* Hf2Cu2Zn15 (R-3m, rhombohedral): DFT (r2SCAN) d_NN(Zn–Zn) 2.45 Å, d_NN(Cu–Cu) 2.61 Å, closest Hf–Cu contact distance 2.93 Å